Calculated properties

We ran DFT-r2SCAN on RbYO2 (R-3m) (at 300 K) and found that its lattice thermal conductivity κ_L in the a direction is 9.2 W m⁻¹ K⁻¹, its b-axis lattice thermal conductivity is 9.2 W m⁻¹ K⁻¹ and its κ_L,c is 4.8 W m⁻¹ K⁻¹.